First-principles data

Compound; Space group; Theory; Modulus of rigidity [GPa]; Tensile modulus [GPa]
N6ScTi4; C2/m; r2SCAN; 165; 398